Simulation summary

compound & space group & theory & result \\
\hline
Nb5Ta4Ti & P4/mmm & r2SCAN meta-GGA & magnetic moment 0.00 μB per atom \\
AlBiCl4S & I-4 & r2SCAN+rVV10 shifted to the HSE06 gap & onset of direct absorption at 1 per μm 3.85 eV; computed onset above band gap 0.07 eV; onset of direct absorption at 10 per μm 4.39 eV; direct absorption at 589 nm 0.00 per μm; efficiency of an ideal solar cell 0.5 μm thick by direct absorption 0.2 % \\